First-principles data

HSE06-D3(BJ)//r²SCAN+rVV10 with a ωB97M-V cluster correction predicts that the reaction Cl* + H* → HCl(g) (recombinative desorption) with one atom from each of two neighbouring top atoms that aren't dimerised (GeH-Cl and GeH-H) on otherwise H-covered Ge(001)-(2×1) with an in-plane strain of −1.5% (2.48 nm² surface cell) (remark: r2SCAN+rVV10 missed its lab check on barriers; a lower path may exist) has an activation energy E_a of 2.26 eV and a reverse barrier height with respect to the products in their adsorbed state of 1.83 eV. scalar-relativistic Hartree-Fock predicts that an isolated neutral Cl–Zr atom pair (lowest state found, impact parameter b = 0, vs. E_cm) (remark: not checked against measurements) has a turning-point distance for a collision energy of 1 eV of 1.819 Å, a turning-point distance for a collision energy of 3 eV of 1.745 Å, a turning-point distance for a collision energy of 10 eV of 1.582 Å, a turning-point distance for a collision energy of 30 eV of 1.354 Å, a turning-point distance for a collision energy of 100 eV of 1.057 Å and a turning-point distance for a collision energy of 300 eV of 0.800 Å.